DFT (PBEsol) run on (110) LaCuIn2 surface (Cmcm), t_film = 8.3 Å finished: mean density of states in a window of roughly ±0.2 eV centred on EF = 0.780 states/eV per atom
optB88-vdW run on (100) Mg4CuZn surface (I422), t_film = 13.1 Å finished: mean density of states in a window of roughly ±0.2 eV centred on EF = 0.390 states/eV per atom
DFT (PBEsol) run on Ag7Al (I4/mmm) finished: mean density of states in a window of roughly ±0.2 eV centred on EF = 0.264 states/eV per atom, VRH shear modulus G = 37.03 GPa, E_Hill = 100.7 GPa, elastic stiffness c11 = 146.2 GPa, elastic stiffness c12 = 106.2 GPa, elastic stiffness c13 = 106.2 GPa
HSE06 hybrid DFT run on (010) La2AlSi surface (Amm2), t_film = 6.7 Å finished: mean density of states in a window of roughly ±0.2 eV centred on EF = 0.968 states/eV per atom
DFT-LDA run on Co2Te2ClBr (Pmm2) (remark: doubtful) finished: mean density of states in a window of roughly ±0.2 eV centred on EF = 0.595 states/eV per atom
rVV10 run on TiMoSe4 (Cm), nanosheet, 2L finished: mean density of states in a window of roughly ±0.2 eV centred on EF = 0.631 states/eV per atom
r2SCAN meta-GGA run on (010) Nb2Te3 surface (C2/m), t_film = 7.3 Å finished: mean density of states in a window of roughly ±0.2 eV centred on EF = 0.409 states/eV per atom
r2SCAN meta-GGA run on CrB2 (R-3m) finished: mean density of states in a window of roughly ±0.2 eV centred on EF = 0.364 states/eV per atom
r2SCAN meta-GGA run on Au (R-3m), (0001) surface, 14.3 Å film finished: mean density of states in a window of roughly ±0.2 eV centred on EF = 0.286 states/eV per atom
LDA+SOC run on BaGa (P63/mmc), (11-20) surface, 16.8 Å film (remark: doubtful) finished: mean density of states in a window of roughly ±0.2 eV centred on EF = 1.078 states/eV per atom
DFT-LDA run on (110) LaScPd2 surface (P4/mmm), t_film = 4.8 Å finished: mean density of states in a window of roughly ±0.2 eV centred on EF = 0.797 states/eV per atom
r2SCAN-L run on (0001) Mg3YZn3 surface (P63/m), t_film = 6.8 Å finished: mean density of states in a window of roughly ±0.2 eV centred on EF = 0.642 states/eV per atom
DFT-LDA run on Sc5Ru4In (P4/mmm), (110) surface, 6.8 Å film finished: mean density of states in a window of roughly ±0.2 eV centred on EF = 1.030 states/eV per atom
WC run on Pt5Cu4 (I4/mmm) finished: mean density of states in a window of roughly ±0.2 eV centred on EF = 0.945 states/eV per atom
HSEsol run on Cr2B, (010)-oriented film, roughly 7 angstroms thick finished: mean density of states in a window of roughly ±0.2 eV centred on EF = 0.615 states/eV per atom
r2SCAN meta-GGA run on (10-10) MnCuGa surface (P-62m), t_film = 20.1 Å finished: mean density of states in a window of roughly ±0.2 eV centred on EF = 0.463 states/eV per atom, spin polarization around the Fermi energy = -33.46 %, highest spin moment of any atom = 4.092 Bohr magnetons